DFT results

AlCaPd3Zn (space group P2/m) was studied in DFT-PBEsol, where its minimum optical phonon frequency ω_min at the Γ point (imaginary modes negative) equals 75.72 cm^-1. AsC2InTi4 (space group P-6m2) was studied in HSE12s, where its theoretical E_gap equals 0.00 eV. Li3AuSe2 (space group R-3c) was studied in MACE-MPA-0 (machine-learned potential), where its c44 equals 10.20 GPa, its Poisson's ratio (Voigt–Reuss–Hill average) equals 0.310, its polycrystalline P-wave velocity equals 3.136 km s⁻¹, its transverse wave speed cT in a polycrystalline solid equals 1.644 km s⁻¹ and its θD from elastic constants equals 200.4 K. LiNbO6Sc2 (space group R3) (+3% biaxial strain in the (0001) plane) was studied in DFT-PBEsol (remark: without LO-TO splitting), where its maximum zone-center phonon frequency (no LO-TO splitting) equals 695 cm^-1.